Calculations on an O atom (bonded to 2 In, 1 Ga and 1 Zn; to 1 In, 1 Ga and 1 Zn without the defect; 2.58 Å from the defect) at an O vacancy holding one H (charge -1; as H on metal; the missing O was bonded to 1 In and 2 Ga; nearest metals Ga at 1.9 Å, In at 2.0 Å, Ga at 2.7 Å, Zn at 3.1 Å and Zn at 3.3 Å) in amorphous phase of In-Ga-Zn-O with 2:1:1 cation stoichiometry with r²SCAN (remark: not checked against measurements; a learned potential made the glass; it may ionize in a larger cell; metals trap two of the electrons, and in HSE06 such forms are almost never as stable as charge +1; without the cell's charged background, about 0.2 eV higher per unit of positive charge; with the core hole its sign may differ) yield an initial-state O 1s core-level shift (CLS) from the mean O binding energy in the defect-free film of 0.04 eV and an initial-state contribution to the O 1s binding energy shift, referenced to the same atom with no defect present of 0.30 eV.

Calculations on gaseous Si(NHMe) (name: (methylamido)silicon) with binary-encounter-Bethe (BEB) theory on Hartree-Fock orbitals with an ωB97M-V threshold (remark: not checked against measurements) yield a total electron impact ionisation cross-section at 8 eV of 0.472 Å², a total electron impact ionisation cross-section at 10 eV of 1.04 Å², a total electron impact ionisation cross-section at 12 eV of 1.78 Å², a total electron impact ionisation cross-section at 15 eV of 2.96 Å², a total electron impact ionisation cross-section at 20 eV of 4.85 Å² and a total electron impact ionisation cross-section at 30 eV of 7.35 Å².

Calculations on the reaction O-H* + Si2Cl6 → O-SiCl3* + SiHCl3 (first ligand exchange; SiCl3 = trichlorosilyl) on α-cristobalite SiO2(101) with 4.9 single silanols per nm² (1.63 nm² cell) with transition-state theory on HSE06-D3(BJ)//r2SCAN+rVV10 (remark: r2SCAN+rVV10 missed its lab check on barriers; a higher saddle may lie on the way) yield a log10 of the gas-surface reaction rate per available site (s⁻¹) at a reactant partial pressure of 1 Torr and 100 °C of -11.5, a log10 of the gas-surface reaction rate per available site (s⁻¹) at a reactant partial pressure of 1 Torr and 200 °C of -9.2, a log10 of the gas-surface reaction rate per available site (s⁻¹) at a reactant partial pressure of 1 Torr and 300 °C of -7.6, a log10 of the gas-surface reaction rate per available site (s⁻¹) at a reactant partial pressure of 1 Torr and 400 °C of -6.5, a log10 of the rate constant (s⁻¹) for reaction from the adsorbed state at 100 °C of -7.4 and a log10 of the rate constant (s⁻¹) for reaction from the adsorbed state at 200 °C of -3.3.

With PBEsol ΔSCF on r2SCAN+rVV10 geometries, we obtain for a Cl atom (bonded to Hf, and to W of the surface; one of 3 alike) of intact adsorbed HfCl4 on bare W(110) (coverage 0.88 per nm²) (remark: its lab check passed, but had no case like this) a Cl 2p3/2 BE (vs. E_F, one-point calibration to experiment) of 198.78 eV.

With r2SCAN+rVV10//PBE0-D3(BJ), we obtain for the gas-phase reaction Al(C2H5)2(acac) → Al(C2H5)2 + acac (acac: acetylacetonate) (remark: not checked against measurements) an enthalpy change for the reaction at 298 K of 568.2 kJ mol⁻¹.

Calculations on Ta(HF)(NH)F on N-terminated ε-TaN(10-11) with rev-vdW-DF2 yield a sum of net atomic Bader charges over the adsorbate of 0.22 e, a ΔΦ_ads at an area of 1.12 nm² per adsorbate of 0.06 eV and a maximum harmonic vibrational wavenumber of the adsorbate of 3423 cm^-1.

Calculations on HF-assisted hydrolysis of the Si–N bond in the silicon nitride cluster model Si(NH2)2(OH)-NHSiH3 in aqueous solution (extra explicit waters: 3, etchant: 1 M, mechanism: associative) with ωB97M-V/SMD//B3LYP-D4 (remark: this method missed its lab check; in ωB97M-V/SMD it lies below a neighboring minimum, so is no barrier from that side) yield a Gibbs free energy of the second transition state (H transfer) relative to the separated reactants at 25 °C of -2.0 kJ mol⁻¹.

With ωB97X-D3(BJ), we obtain for gaseous Rh(NH2)3 (name: triamidorhodium) a zero-point energy of 2.124 eV.

Calculations on the elementary step cyclo[C(CH)CCHCHCH]* → cyclo[C(C)CCHCHCH]* + H* on the Al/Sc-terminated Al3Sc(111) surface with optB88-vdW//rev-vdW-DF2 (remark: not checked against measurements) yield a ΔE_rxn (species adsorbed separately) of 0.47 eV.

Calculations on a surface Ru atom (bonded to 9 Ru, and to Cl of the adsorbate; level with the adsorbate-free surface's top heavy atom; one of 6 alike) beside reacted GaCl3 (split into ClGa (on Ru) and 2 × Cl (on Ru)) on bare Ru(0001) (coverage 0.99 per nm²) with r2SCAN on r2SCAN+rVV10 geometries (remark: other products may be lower) yield a ground-state Bader charge of Ru of 0.08 e, a Bader charge on core-ionised Ru, counting the hole's positive charge of -0.20 e and a spread of initial-state Ru 3d5/2 binding-energy shifts over like sites (maximum minus minimum) of 0.06 eV.

With LDA, we obtain for an antiparallel bilayer of HfSe2 on GaSe midway between AbbA BaC and AbbA CbA stacking (stacking written from the bottom layer up, anion sites capitalized, lattice mismatch fully accommodated by strain) (remark: not checked against measurements) a ΔE vs. AbbA BaC stacking of 3.56 meV per unit cell, a vertical distance between the nearest atomic planes of adjacent layers of 3.130 angstrom and an electrostatic potential jump from the vacuum below to the vacuum above of -78.8 mV.

With DD-PBE0 on HSE06 geometries, we obtain for a F atom occupying a C lattice site (F_C) in 3C-silicon carbide in F-43m (3C polytype, charge +2, spin 1/2, about C3v symmetry, nucleus: F with 1 Si at 1.82 Å, part of the defect, 2.35 Å from the atom with the most spin) (remark: probably depends on the cell's size) a ¹⁹F isotropic hfc constant of 1050 MHz, an anisotropic ¹⁹F hyperfine constant b (A∥ = a + 2b) of 4.81 MHz and an atomic spin population (Voronoi partitioning) of 0.047 electrons.

With rev-vdW-DF2//r2SCAN+rVV10, we obtain for the reaction N-H* + HfCpCl3 → N-HfCl3* + CpH (HfCpCl3 = trichloro(cyclopentadienyl)hafnium) on AlN(0001) with 3/4 ML NH2 and 1/4 ML NH3 on the top-layer Al atoms (1.00 nm² surface unit cell) (remark: not checked against measurements; the polar slab has an unscreened field) a reaction energy to the adsorbed products, relative to the separated reactants of -0.85 eV, an E(separated products) − E(separated reactants) of -0.54 eV and a desorption energy E_des of the gas-phase product of 0.31 eV.

With HSE06-D3(BJ)//r2SCAN+rVV10, we obtain for bis(cyclopentadienyl)dimethylhafnium adsorbed on a full inhibitor layer of acetic acid (bound by AcOH + NH2* → C2H3O2* + NH3; 4.3 per nm²), less one molecule per cell, on amorphous Si3N4 with 4.3 NH2 and 4.3 NH per nm² (1.16 nm² cell) (remark: not checked against measurements; one patch of a glass that a learned potential made; the slab has a lower form) a non-dissociative adsorption energy (negative if bound) of -0.94 eV.

Calculations on Al(CH3CH(CH2)CH3)2I adsorbed on Al-terminated Al3Ti(110) with detailed balance with unit sticking on optB88-vdW//rev-vdW-DF2 (remark: the same calculation in rev-vdW-DF2 missed its lab check on binding energies; some starts fell apart, so it may be short-lived) yield a log10 of the desorption rate constant in s⁻¹ at 200 °C of 3.6, a log10 of the desorption rate constant in s⁻¹ at 300 °C of 6.2 and a log10 of the desorption rate constant in s⁻¹ at 400 °C of 8.0.

Calculations on gaseous SiMeBr3 (name: tribromo(methyl)silane) with binary-encounter-Bethe (BEB) theory on Hartree-Fock orbitals with an ωB97M-V threshold (remark: not checked against measurements) yield a total electron impact ionisation cross-section at 12 eV of 0.363 Å², a total electron impact ionisation cross-section at 15 eV of 2.65 Å², a total electron impact ionisation cross-section at 20 eV of 6.97 Å², a total electron impact ionisation cross-section at 30 eV of 12.4 Å², a total electron impact ionisation cross-section at 50 eV of 16.4 Å² and a total electron impact ionisation cross-section at 70 eV of 16.8 Å².

With r²SCAN, we obtain for the vacancy–Ga complex (V_In–Ga_In) in bixbyite indium sesquioxide (charge -3, on the In site with 6 O at 2.18 Å and the In site with 6 O at 2.13 to 2.23 Å, atom: Ga with 6 O at 1.87 to 2.21 Å, part of the defect) a ground-state Bader charge of Ga of 1.94 e.

With rev-vdW-DF2 on r2SCAN+rVV10 geometries, we obtain for one Kr atom in C96H54 model of a-C:H at 36 at% H (remark: not checked against measurements; the glass is a bond-switching model) a dissolution energy at the most favourable site (referenced to the free gas, negative for binding, 5-cell median) of -0.26 eV.

Calculations on near-interfacial V_O defect containing 2 added H atoms, a-Al2O3 on a-InGa3Zn2O8 (z = 0.4 Å into amorphous Al2O3, with z = 0 at interface 2) with r²SCAN (remark: one site in one model; one charge is only metastable; the passivant doesn't stay bonded at the defect; includes a wider rearrangement of the stack; an unsure charge correction; the same calculation in HSE06 missed its lab check) yield a Fermi level above the amorphous InGa3Zn2O8 VBM at which charge states +4 and +2 have equal formation energy of 1.81 eV.

Calculations on an O atom (bonded to 2 In and 2 Ga at 1.86 to 2.31 Å) in amorphous phase of In-Ga-Zn-O with 2:2:1 cation stoichiometry (defect-free quenched configuration #3) with HSE06 on r2SCAN geometries (remark: such values missed their lab check; a learned potential made the glass) yield a ¹⁷O NMR quadrupolar coupling parameter C_Q of 3.19 MHz.

Calculations on Ta3Ga2 in P4/mbm (r2SCAN structure) with LAK + Boltzmann transport with a constant mean free path (remark: the same calculation in r2SCAN missed its lab check; so anisotropic that a polycrystal's value can lie far from the mean) yield a 1/(e·abs(mean R_H)) at 295 K of 2.44 ×10²² cm⁻³ and a μ_H(295 K) per nm of mean free path of 1.35 cm² V⁻¹ s⁻¹.

With r2SCAN+rVV10, we obtain for one Bi atom on free-standing monolayer h-BN with a single B vacancy (remark: not checked against measurements; the saddle is unconfirmed; assumes that the spin changes freely) an out-of-plane migration barrier through the layer from the landing site of 6.94 eV.

Calculations on the third transition state in the aqueous cleavage of the Si-O bond of Si(OH)3-OGa(OH)2(H2O) (a cluster model of a silicate of Ga) by water (helped by H3PO4) (3 further explicit waters, etchant at 1 mol/L, associative path; at this point: 2 H transfers) with ωB97M-V/SMD//B3LYP-D4 yield a Si–O(leaving group) Wiberg bond index of 0.54, an IAO charge on the central Si atom of 1.88 e and a charge of the departing O atom in the intrinsic atomic orbital basis of -0.82 e.

With ωB97X-D3(BJ), we obtain for Co(TMEDA)Cl2 + BH3 → CoH(TMEDA)Cl + BH2Cl (ligand exchange, gas phase) (tmeda: tetramethylethylenediamine) a r(Co–Cl) of the reacting bond in the first reactant of 2.21 angstrom, a Co–Cl Mayer bond order in the first reactant (reacting bond) of 0.85, a Hirshfeld partial charge on the Co atom of the first reactant of 0.26 e, a length of the reacting B–H bond in the second reactant of 1.20 angstrom, a Mayer bond order in reactant 2 of the B–H bond involved in the reaction of 0.98 and a Hirshfeld charge on B in the second reactant of 0.18 e.

With rev-vdW-DF2, we obtain for TiF3_ad → TiF2_ad + F_ad on Al-terminated γ-TiAl (110) a stretched Ti-F bond length in the TS geometry (bond breaking) of 3.17 angstrom, a magnitude of the TS imaginary frequency with the slab atoms held fixed of 146 cm^-1, a Bader charge on the adsorbate in the transition state (net) of -1.68 e and an E_ZPE(TS) − E_ZPE(IS) of -0.02 eV.

With r²SCAN, we obtain for the Bi–vacancy pair (V_Si–Bi_Si) in silicon (in the energetically most favorable arrangement on its migration route) (remark: this method missed its lab check) a relaxation volume in charge state -1 with the Fermi level at the valence band maximum of -1.1 Å3 and a ΔV_rel (q = -1, E_F = E_C) of 1.7 Å3.

Calculations on an In vacancy (V_In) in IGZO in P2/m (Ga and Zn ordered in rows, charge 0, spin 1/2, on the In site with 6 O at a mean 2.19 Å, about C1 symmetry, nucleus: In with 6 O at 2.08 to 2.39 Å, 3.13 Å from the atom with the most spin) with r2SCAN on HSE06 geometries (remark: the state is in doubt) yield a ¹¹⁵In nuclear quadrupole coupling constant of 195 MHz and an atomic spin population (Voronoi partitioning) of -0.001 electrons.

With r²SCAN, we obtain for a F atom occupying an As lattice site (F_As) in gallium(III) arsenide (charge-state-specific ground-state geometry) a defect relaxation volume for q = 0 of -12.7 Å3, a lower bound over defect orientations of the formation energy change per unit tensile biaxial strain in the (001) plane, defect charge 0 of -3 meV/%, a maximum dE_f/dε over defect orientations for biaxial tensile strain in the (001) plane, charge state 0 of 204 meV/%, a rate of change of the formation energy with uniaxial-stress tensile strain along [110], q = 0, lowest value over orientations of -2 meV/% and a maximum ∂E_form/∂ε over orientations, uniaxial tension along [110] with lateral relaxation, charge state 0 of 128 meV/%.

With transition-state theory on optB88-vdW//r2SCAN+rVV10, we obtain for Mo(CO)6 adsorbed on a full inhibitor layer of butyl(dimethylamino)dimethylsilane (bound by SiMe2(nBu)(NMe2) → SiC8H20N* + ½ H2; 2.0 per nm²), less one molecule per cell, on bare (110) face of molybdenum (in-plane cell area 1.54 nm², pressure of the gas 10 Pa) (remark: not checked against measurements; with estimated vibrations) a lg θ_eq for molecular adsorption at 250 °C, with no reactions considered of -9.2.

Calculations on Pca2₁ ZrO2 ((001) orientation, -3% biaxial strain, uniform P reversal, polar ↔ spacer layer exchange) with r²SCAN (remark: the same calculation in r2SCAN+rVV10 missed its lab check; real films switch at far lower fields) yield a theoretical intrinsic coercivity from the steepest slope of the polarization-reversal path, forward of 12.3 MV/cm and an intrinsic coercive field from max. dE/dP along the path, backward switching of 12.2 MV/cm.

With RPBE on rescaled r2SCAN geometries, we obtain for P trapped at a vacancy in Cu in Fm-3m (vacancies in equilibrium, under 1 bar each of PH3 and H2, if no compound forms) (remark: not checked against measurements) a log₁₀ solubility of P (P/host atomic ratio) at 100 °C of -3.0.

Calculations on (Mg, Si)-codoped w-AlN with Mg on 25% and Si on 25% of cation sites (σ = 0, Al24Mg12Si12N48 SQS (one configuration), homogeneous P reversal, wurtzite → h-BN-like → inverted wurtzite) with r²SCAN (remark: not checked against measurements) yield a barrier height for polarization switching of 278.8 meV per formula unit, a ΔE(reversed − initial), same dopant site occupancy of 18.3 meV per formula unit and a ½ΔP on switching, c-axis component of 133.1 μC/cm2.